At the r²SCAN+rVV10 level, AgMn2Se3 (Cmc21) shows an average volume per atom of 24.8 Å³/atom.
According to r²SCAN+rVV10, NaNb(AsO4)2 (C2/m) has a ρ of 4.09 g/cm^3 and a cohesive energy Ec of 4.98 eV/atom.
At the r²SCAN+U level, KCrCl3 (C2/c) shows a ρ of 2.66 g/cm^3.
According to GGA-PBE, CaLuNi3Si5 (Ima2) has a theoretical VBM–CBM gap of 0.00 eV.
At the a study of an altermagnet's splitting in HSE06 (with r²SCAN+U+rVV10's k-mesh correction) level, NiMn2Cl6 (Pnnm) (remark: from a coarse k-mesh) shows an average altermagnetic spin splitting (HSE06) of 0.084 eV.
At the r²SCAN+U level, MnO7SbY2 (Imma) shows an average volume per atom of 12.2 Å³/atom.
According to GGA-PBE, BaCuSn (P4/nmm) has a heat of formation of -0.39 eV/atom.
According to PBEsol+U+V (U and V by linear response), Cr2Ni3O6 (C2/m) (element: Cr) has a highest PBEsol+U+V on-site magnetic moment of 2.58 μ_B.
According to GGA-PBE, NOTi2 (P4/mmm) has a theoretical VBM–CBM gap of 0.00 eV.
At the GGA-PBE level, Ba4CeMn3O12 (R-3m) shows a magnetic moment per atom of 0.00 μB per atom.
At the r²SCAN level, Ba3C3IrN3 (P63/m) shows an average volume per atom of 21.6 Å³/atom.
At the r²SCAN level, Mn2TiTcO6 (R3) shows a heat of formation of -2.31 eV/atom.
At the r²SCAN+U level, Ca2Fe2Mo3O9 (Cm) shows a maximum atomic magnetic moment μ_max of 3.87 μ_B, a magnetisation μ0M of 0.00 T and an energy of the lowest non-ferromagnetic order relative to the ferromagnetic state of -109 meV per magnetic atom.
At the r²SCAN level, Eu2GaGe3 (P-3m1) shows a heat of formation of -0.66 eV/atom.
As measured, ThSiO4 (I41/amd) has a density of 6.7 g/cm³ (thorite). At the r²SCAN level, ThSiO4 (I41/amd) shows a ρ of 6.65 g/cm^3, an E_compound − E_competing phases of -19 meV/atom and a cohesive energy Ec of 7.29 eV/atom.
According to r²SCAN, BeCoFeV (R-3m) has a heat of formation of -0.19 eV/atom.
According to r²SCAN+rVV10, K2Pt5Br12 (P-1) has an average volume per atom of 28.4 Å³/atom.
According to GGA-PBE, InMgTm (P-62m) has a heat of formation of -0.36 eV/atom.
At the GGA-PBE level, RhSi (P21/c) shows a magnetic moment per atom of 0.00 μB per atom.
At the r²SCAN level, Ge2Li3Ni5 (R-3m) shows a ρ of 6.91 g/cm^3, an E_compound − E_competing phases of 44 meV/atom, a cohesive energy Ec of 3.82 eV/atom and a density of states at the Fermi level of 0.32 per eV per atom.
At the r²SCAN level, AuF2Li (R-3m) shows a ρ of 8.42 g/cm^3, an E_compound − E_competing phases of 22 meV/atom and a cohesive energy Ec of 3.68 eV/atom.
According to PBE linear response, Sr4CrOsTc2O12 (P4/m) (transition: Curie) has a θCW (linear response) of -764 K and a magnon band width W_mag (linear-response method) of 275 meV.
According to r²SCAN+U+rVV10, Cl6MnNiRb2 (P4/mmm) has a ρ of 3.45 g/cm^3 and an E_compound − E_competing phases of 21 meV/atom.
At the r²SCAN level, TbCuSn (P63mc) shows a heat of formation of -0.69 eV/atom.